Computed values

| Compound | Symmetry | Functional | Remark | Calculated E_gap [eV] | experimental value |
|---|---|---|---|---|---|
| C14H18Cl4MoN2 | C2/m | HSE06 | - | 1.74 | - |
| Ta3NpBa4O12 | Im-3m | r2SCAN | - | 0.00 | - |
| CeAgTlCl6 | P-31c | HSE06 | - | 1.74 | - |
| FeLiI4 | P-42c | HSE06 | - | 2.21 | - |
| YPd7Zn5 | Imm2 | r2SCAN | - | 0.00 | - |
| BiNi2SrSb | P21/m | HSE06 | - | 0.00 | - |
| ZnMg2N2 | I4/mmm | GW (G0W0@r2SCAN) | - | 1.61 | - |
| SnCeK2Te4 | P2/m | HSE06 | - | 0.00 | - |
| Mn4MgSi8O22 | P1 | HSE06 | - | 1.96 | - |
| Sm2O3 | P-3m1 | r2SCAN | 4f levels left out | 4.39 | Sm2O3 (phase not stated): band gap = 4.9 eV |
| Cu3PdLa3 | Imm2 | r2SCAN | - | 0.00 | - |
| Ga3AgHf2 | Cm | r2SCAN | - | 0.00 | - |
| C6H6O7 | P212121 | HSE06 | - | 6.26 | - |
| Sn4Pt2Fe | R-3m | r2SCAN | - | 0.00 | - |
| WTl3Br6 | P21/c | r2SCAN+U+rVV10 | - | 2.77 | - |
| VFeLi4Te2O12 | P1 | r2SCAN+U | - | 1.73 | - |